Computed values

[HSE] wurtzite GaN, Cd substituting for Ga adjacent to Ca substituting for Ga (Cd_Ga–Ca_Ga), charge -1, spin 1/2, about Cs symmetry, nucleus: Cd with 4 N at 2.15 to 2.18 Å, part of the defect, 2.18 Å from the atom with the most spin (remark: the isotropic part lacks core polarization): smallest-magnitude principal value of the ¹¹¹Cd hyperfine tensor = 156 MHz, principal component of the ¹¹¹Cd A tensor intermediate in absolute value = 196 MHz, ¹¹¹Cd principal hyperfine coupling of largest magnitude = 196 MHz